First-principles data

dissociation of adsorbed MoBr4 into adsorbed MoBr3 and Br on CO-precovered Mo(110) (10.7 CO per nm²), surface cell area 1.12 nm² by optB88-vdW//rev-vdW-DF2 (remark: the same calculation in rev-vdW-DF2 missed its lab check on clean surfaces' barriers; it may split as it lands; a ligand has nearly left the adsorbed molecule) => transition-state energy relative to the adsorbed reactant 0.38 eV
dissociation of adsorbed NH3 into adsorbed NH2 and H on CO-precovered Rh(111) (9.9 CO per nm²), surface cell area 1.01 nm² by optB88-vdW//rev-vdW-DF2 (remark: the same calculation in rev-vdW-DF2 missed its lab check on clean surfaces' barriers) => transition-state energy relative to the adsorbed reactant 2.02 eV, Ea of the reverse step, with the products adsorbed apart as the reference 0.94 eV, transition-state energy referenced to the vapor-phase reactant 0.48 eV, change in apparent activation energy relative to the clean surface, both measured from the gas phase 0.19 eV
*CO2 → *CO + *O on NiAl(100) (Al-terminated) by rev-vdW-DF2 (remark: this method missed its lab check) => transition-state energy relative to the adsorbed reactant 0.65 eV, transition-state energy referenced to the vapor-phase reactant -1.47 eV
SiI2CH2CHCH2* → SiICH2CHCH2* + I* on Co/Si-terminated CoSi2(110) by r2SCAN+rVV10//rev-vdW-DF2 (remark: the same calculation in rev-vdW-DF2 missed its lab check) => transition-state energy relative to the adsorbed reactant 0.09 eV
elementary step CH3CH2OH* → CH2CH2OH* + H* on the Ru(0001) surface precovered by 3.1 Me-amd nm⁻², 1.59 nm² cell, Me-amd: N,N'-dimethylacetamidinate by RPBE//rev-vdW-DF2 (remark: the reactant is unbound in this method, so this means little) => transition-state energy relative to the adsorbed reactant 1.82 eV
surface Si3H8 splitting into SiH3SiH2 and SiH3, all adsorbed, on Ni/Si-terminated NiSi(111) precovered with 1.9 C5H5 (Cp) per nm², surface cell area 1.54 nm² by r2SCAN+rVV10//rev-vdW-DF2 (remark: the same calculation in rev-vdW-DF2 missed its lab check on clean surfaces' barriers) => transition-state energy relative to the adsorbed reactant 0.67 eV, Ea of the reverse step, with the products adsorbed apart as the reference 2.36 eV, transition-state energy referenced to the vapor-phase reactant 0.09 eV
formation of cyclo[CH2CH2CH2CH2CH]* and H* from cyclo[CH2CH2CH2CH2CH2]* on the Ir(100) facet by RPBE//rev-vdW-DF2 (remark: the reactant is unbound in this method, so this means little) => transition-state energy relative to the adsorbed reactant 0.53 eV
reaction MoH2Cp2* → MoH2(cyclo[CCHCHCHCH])(Cp)* + H* on Si-terminated tetragonal MoSi2(112) precovered with 19.4 Mo per nm², surface cell area 1.65 nm² by rev-vdW-DF2 (remark: this method missed its lab check on clean surfaces' barriers; an adsorbate's ring lies on the surface, and has nearly left its metal; an adsorbed state may be short-lived) => transition-state energy relative to the adsorbed reactant 0.41 eV